{"formula": "Cr4GeAsN2", "sg": "P-6m2, No. 187", "xc": "r²SCAN", "N_3d(EF) of Cr in states/(eV·Cr atom)": 0.20, "N_4s(EF) of Ge in states/(eV·Ge atom)": 0.011, "N_4p(EF) of Ge in states/(eV·Ge atom)": 0.19, "N_4s(EF) of As in states/(eV·As atom)": 0.003, "N_4p(EF) of As in states/(eV·As atom)": 0.084, "N_2p(EF) of N in states/(eV·N atom)": 0.038}
{"formula": "CsLiPtCl6", "sg": "P312", "xc": "HSE", "calculated energy band gap [eV]": 3.53}
{"formula": "TlRh(SO4)2", "sg": "C2/m, No. 12", "xc": "r²SCAN", "calculated spin-orbit-corrected direct band-gap energy [eV]": 1.81}
{"formula": "Sc5Pd4Cu", "sg": "P4/mmm, No. 123", "xc": "r²SCAN", "Drude plasma frequency [eV]": 5.52, "Fermi velocity vF (rms) [×10⁵ m/s]": 5.72, "resistivity–mean free path product (ρλ) [×10⁻¹⁶ Ω m²]": 9.63, "ħω_p,min [eV]": 4.53, "Drude plasma energy (maximum over directions) [eV]": 5.95, "ρλ product along the best axis [×10⁻¹⁶ Ω m²]": 8.40}
{"formula": "Gd3Al4AmO12", "sg": "Pm", "xc": "r²SCAN", "formation energy relative to the convex hull [meV atom⁻¹]": 5, "crystal binding energy relative to isolated atoms [eV atom⁻¹]": 6.65, "density [g/cm³]": 8.08, "formation energy per atom including spin-orbit coupling [eV atom⁻¹]": -3.514}
{"formula": "MgAg3Sn", "sg": "Cmcm, No. 63", "xc": "r²SCAN", "ε1 at 633 nm": -13, "ε2 at 633 nm": 19}
{"formula": "TlSrRhF6", "sg": "Imma, No. 74", "xc": "r²SCAN", "ΔHf [eV atom⁻¹]": -2.64}
{"formula": "AgAu2Bi", "sg": "P4/mmm, No. 123", "xc": "r²SCAN", "⟨V_Bader⟩(Ag) [Å3]": 16.9, "⟨V_Bader⟩(Au) [Å3]": 21.6, "⟨V_Bader⟩(Bi) [Å3]": 22.2}
{"formula": "In7Sb", "sg": "Fm-3m, No. 225", "xc": "r²SCAN", "N_5s(EF) of In in states/(eV·In atom)": 0.14, "N_5p(EF) of In in states/(eV·In atom)": 0.25, "N_5s(EF) of Sb in states/(eV·Sb atom)": 0.044, "N_5p(EF) of Sb in states/(eV·Sb atom)": 0.46}
{"formula": "Sr2ZnNpO6", "sg": "C2/m, No. 12", "xc": "r2SCAN shifted to the HSE06 gap", "index of refraction for b-polarized light (589 nm)": 2.12, "index of refraction at 589 nm along a principal axis tilted 16° from a": 2.13, "principal refractive index at 589 nm (axis inclined 19° to c)": 2.15}
{"formula": "Y4SiBiSe2", "sg": "P2/m, No. 10", "xc": "r2SCAN+rVV10", "ε2^inter(0.5 eV)": 0.90, "ε2^inter(0.75 eV)": 0.26, "ε2^inter(1 eV)": 1.6, "ε2^inter(1.25 eV)": 5.6, "ε2^inter(1.5 eV)": 7.9, "ε2^inter(2 eV)": 9.9}
{"formula": "KMnAs", "sg": "P4/nmm, No. 129", "xc": "r2SCAN+rVV10", "electron density-of-states effective mass [m₀]": 3.5, "CB effective density of states at 300 K [cm^-3]": 1.7e+20, "spacing of the two lowest conduction bands in the spin channel of the CBM [eV]": 0.00, "hole effective mass [m₀]": 0.74, "hole DOS effective mass [m₀]": 2.8, "effective density of states for holes at T = 300 K [cm^-3]": 1.2e+20}
{"formula": "Nb5Ru6Cu", "sg": "Immm, No. 71", "xc": "r²SCAN", "ε2^inter(0.5 eV)": 81, "ε2^inter(0.75 eV)": 64, "ε2^inter(1 eV)": 51, "ε2^inter(1.25 eV)": 45, "ε2^inter(1.5 eV)": 36, "ε2^inter(2 eV)": 34}
{"formula": "PbPd(IO3)4", "sg": "P1", "xc": "r²SCAN", "second-order elastic constant C45 [GPa]": 1.7, "second-order elastic constant C46 [GPa]": 0.9, "second-order elastic constant C56 [GPa]": -1.0}
{"formula": "V5Cr4Pd", "sg": "P4/mmm", "xc": "r²SCAN", "ε2^inter(3 eV)": 28, "ε2^inter(5 eV)": 9.4}
{"formula": "Ba2AmOsO6", "sg": "Fm-3m", "xc": "r²SCAN", "lightness in the CIE L*a*b* color space": 43, "redness (a*)": -11, "b*": -3, "C*": 11}